crystal  symmetry  system  theory  result
RbKCdO₂  No. 107  (001) plane strained biaxially by +3%, remaining dimensions unchanged  PBEsol  directionally averaged hole effective mass (harmonic mean) 2.220 m_0; median photon energy of the optical transitions 5.433 eV; energy difference ΔE with respect to the unstrained lattice 5.729 meV atom⁻¹; mean in-plane stress (negative in compression) 1.382 GPa
BaVCoP₂  No. 119  under an applied pressure of 1.5 GPa  r2SCAN  change in cell volume -1.801 %
Cu₃AlS₄  No. 121  -  MACE-MPA-0 (machine-learned potential)  mean atomic volume 18 Å^3/atom
PtCu₃  No. 221  -  PET-MAD-S 1.6 (machine-learned potential)  mean atomic volume 13 Å^3/atom
stannite Cu₂HgSiTe₄  -  under uniaxial strain of +2% in the [100] direction, other dimensions fixed  r2SCAN50  theoretical direct band gap 2.873 eV
Zr₂NbSe₂Te₄  No. 156  -  HSE06+D3(BJ)  DOS near E_F (about ±0.2 eV) 0.276 states/eV per atom
Sn₄Se₅  No. 87  +3% shear, axes [100] and [001]  HSE06  DOS near E_F (about ±0.2 eV) 0.390 states/eV per atom
Li2ScAlO4  R-3m  -  HSE06  theoretical direct band gap 4.897 eV